DFT results

* EuY2Se3 (space group P-3m1): HSE06 calculated band gap 0.0 eV
* Li2PbVCl6 (space group R3): r2SCAN+U minimum lithium–chlorine bond distance d_min 2.46 Å, minimum vanadium–chlorine bond distance d_min 2.50 Å, minimum lead–chlorine bond distance d_min 2.84 Å
* MnNi9Ga2 (space group P4/mmm): r2SCAN optical reflectivity R at 450 nm 61 %, optical reflectivity R at 550 nm 65 %, optical reflectivity R at 633 nm 67 %, optical reflectivity R at 650 nm 66 %
* ordered Sn0.5Ge0.5Te (space group R3m): r2SCAN+rVV10 electron mass m* in the basal (ab) plane 0.24 m₀, m_e* along c 0.18 m₀
* C14H18BrNO3 (space group P-1): r2SCAN + SOC valence-band spin-splitting energy 0.00 meV, α (VB spin splitting) 0.00 eV Å, spin splitting of the conduction band 0.00 meV, SOC-induced spin-splitting parameter α (conduction band) 0.00 eV Å
* TlMgSbS3 (space group P2_1/m): r2SCAN+rVV10 calculated band gap 1.6 eV
* La3Ni2Ir7 (space group R-3m): r2SCAN average Bader volume of La 18.8 Å³, average Bader volume of Ni 11.4 Å³, average Bader volume of Ir 19.0 Å³
* Zr2PtIn (space group P4/mmm): r2SCAN unscreened free-carrier plasma energy ħω_p 4.44 eV, smallest eigenvalue of the unscreened plasma frequency tensor 4.02 eV, lowest plasmon energy ħω_pl 13.73 eV, solar energy absorption of an opaque layer 43 %, visible light transmittance of a 10 nm film 29 %, width of the hyperbolic frequency range 0.00 eV
* LaRu (space group Pnma): r2SCAN mean ε2 over 800–2500 nm (interband only, no Drude term) 39
* La3YSb4 (space group Cmmm): r2SCAN+rVV10 E_f -1.5 eV/atom
* Pd2TiIn (space group P6_3/mmc): r2SCAN Pd 4d electron count per atom (filled states) 9.2, Pd 4d-band center vs. E_F (occupied states) -3.73 eV, Ti 3d electron count per atom (filled states) 2.7, Ti 3d-band center vs. E_F (occupied states) -2.23 eV, In 5s electron count per atom (filled states) 1.2, In 5s-band center vs. E_F (occupied states) -6.19 eV
* ScCoSb (space group P-62m): r2SCAN Sc 3d electron count per atom (filled states) 2.0, Sc 3d-band center vs. E_F (occupied states) -2.32 eV, Co 3d electron count per atom (filled states) 8.0, Co 3d-band center vs. E_F (occupied states) -1.83 eV, Sb 5s electron count per atom (filled states) 1.5, Sb 5s-band center vs. E_F (occupied states) -10.57 eV